Calculated properties

Within DFT-PBEsol, Ga$_3$AlNAs$_3$ [Cm] is found to have a first-shell ⟨d⟩ at the Ga site of 2.316 Å.